a-InGaZnO<sub>4</sub> (cooling rate 270 K/ps), nearest metal to an H on metal at interstitial H (charge -1) by LAK on r²SCAN geometries (remark: such values missed their lab check; a learned potential made the glass; some sites include a lasting rearrangement of the glass; most sites probably have a lower form) → size of the quadrupole coupling C_Q of ⁷¹Ga (mean over 12 sites where that is Ga) 18.6 MHz, size of the quadrupole coupling C_Q of ⁷¹Ga (lowest of 12 sites where that is Ga) 6.2 MHz, size of the quadrupole coupling C_Q of ⁷¹Ga (highest of 12 sites where that is Ga) 35.8 MHz, scatter (1σ) of the size of the quadrupole coupling C_Q of ⁷¹Ga (over 12 sites where that is Ga) 10.4 MHz, size of the quadrupole coupling C_Q of ⁷¹Ga (mean over the 5 sites where it's bonded to 3 O and 1 H) 25.8 MHz, size of the quadrupole coupling C_Q of ⁷¹Ga (mean over the 7 sites where it's bonded to 4 O and 1 H) 13.4 MHz
Ga<sub>2</sub>O<sub>3</sub> in the amorphous phase, nearest metal to an H on metal at an O vacancy holding one H (charge -1; with two electrons trapped on metals) by LAK on r²SCAN geometries (remark: such values missed their lab check; a learned potential made the glass; some sites include a lasting rearrangement of the glass; most sites are probably less stable than at charge +1) → size of the quadrupole coupling C_Q of ⁷¹Ga (mean over 10 sites where that is Ga) 24.3 MHz, size of the quadrupole coupling C_Q of ⁷¹Ga (lowest of 10 sites where that is Ga) 15.1 MHz, size of the quadrupole coupling C_Q of ⁷¹Ga (highest of 10 sites where that is Ga) 39.7 MHz, scatter (1σ) of the size of the quadrupole coupling C_Q of ⁷¹Ga (over 10 sites where that is Ga) 9.2 MHz, size of the quadrupole coupling C_Q of ⁷¹Ga (mean over the 3 sites where it's bonded to 3 O and 1 H) 19.8 MHz, size of the quadrupole coupling C_Q of ⁷¹Ga (mean over the 7 sites where it's bonded to 4 O and 1 H) 26.2 MHz
amorphous In-Ga-Zn-O (In:Ga:Zn = 2:3:1), nearest metal to an H on metal at an O vacancy holding one H (charge +1) by r2SCAN meta-GGA (remark: such values missed their lab check; a learned potential made the glass; some sites include a lasting rearrangement of the glass) → size of the quadrupole coupling C_Q of ⁷¹Ga (mean over 6 sites where that is Ga) 19.1 MHz, size of the quadrupole coupling C_Q of ⁷¹Ga (lowest of 6 sites where that is Ga) 13.8 MHz, size of the quadrupole coupling C_Q of ⁷¹Ga (highest of 6 sites where that is Ga) 27.9 MHz, scatter (1σ) of the size of the quadrupole coupling C_Q of ⁷¹Ga (over 6 sites where that is Ga) 5.6 MHz
amorphous In-Ga-Zn-O (In:Ga:Zn = 1:3:2), nearest metal to an H on metal at an O vacancy holding two H (charge +2) by LAK on r²SCAN geometries (remark: such values missed their lab check; a learned potential made the glass; some sites include a lasting rearrangement of the glass) → size of the quadrupole coupling C_Q of ⁷¹Ga (mean over 6 sites where that is Ga) 13.2 MHz, size of the quadrupole coupling C_Q of ⁷¹Ga (lowest of 6 sites where that is Ga) 7.3 MHz, size of the quadrupole coupling C_Q of ⁷¹Ga (highest of 6 sites where that is Ga) 19.4 MHz, scatter (1σ) of the size of the quadrupole coupling C_Q of ⁷¹Ga (over 6 sites where that is Ga) 4.3 MHz